{"compound": "product complex of the gas-phase ligand exchange MoO2(acac)2 + BH3 → MoH(O)2(acac) + BH2OC(CH3)(CHC(CH3)(O))", "system": "singlet; acac: acetylacetonate", "method": "ωB97X-D3(BJ)", "r(Mo–O) of the scissile bond [angstrom]": 3.64, "Mayer bond order of the reaction's scissile Mo–O bond": 0.00, "r(B–H) of the scissile bond [angstrom]": 3.51, "Mayer bond order of the reaction's scissile B–H bond": 0.00, "r(Mo–H) for the bond made in the reaction [angstrom]": 1.70, "bond order (Mayer) of the Mo–H bond formed on going from reactants to products": 0.94}
{"compound": "gas-phase reaction Mo(OH)₂Cl₂ + H₂O → Mo(OH)₃Cl + HCl", "method": "ωB97X-D3(BJ)", "length of the new molybdenum–oxygen bond in the first reaction product [angstrom]": 1.87, "MBO of the newly formed Mo–O bond in product 1": 0.99, "Hirshfeld charge of Mo in the first product [e]": 0.83, "new H–Cl bond length in the second product [angstrom]": 1.28, "H–Cl Mayer bond order in the second product (new bond)": 0.99}
{"compound": "the reactant complex of the gas-phase protolysis MoO2(acac)2 + HN(CH3)2 → MoO2(N(CH3)2)(acac) + Hacac", "system": "singlet; Hacac: acetylacetone (enol), acac: acetylacetonate", "method": "ωB97X-D3(BJ)", "r(Mo–O) of the scissile bond [angstrom]": 1.94, "Mayer bond order of the reaction's scissile Mo–O bond": 0.76, "r(H–N) of the scissile bond [angstrom]": 1.03, "Mayer bond order of the reaction's scissile H–N bond": 0.91, "r(Mo–N) for the bond made in the reaction [angstrom]": 2.36, "bond order (Mayer) of the Mo–N bond formed on going from reactants to products": 0.39}